Computed values

* bare (100) face of TiN, full inhibitor layer of butylsilane (bound by SiH3(nBu) → SiC4H11* + ½ H2), inhibitor coverage 5.6 nm⁻² (molecules), 1.78 nm² cell: r²SCAN+rVV10 (remark: this method missed its lab check on layers' densities and losses; its electronic state is in doubt; the full layer is unfavourable at 200 °C and 100 Pa) mean reaction energy per molecule -0.52 eV, reaction energy of putting back the most weakly held molecule -0.42 eV
* gaseous GeHMe2Cl⁺, doublet, cation of: chlorodimethylgermane: ωB97X-D3(BJ) Ge-H distance (center to ligand) 1.523 Å, shortest Ge-C distance (center to ligand) 1.915 Å, longest Ge-C distance (center to ligand) 2.303 Å, Ge-Cl distance 2.085 Å, C-Ge-C angle 102 degrees, smallest C-Ge-Cl angle 97 degrees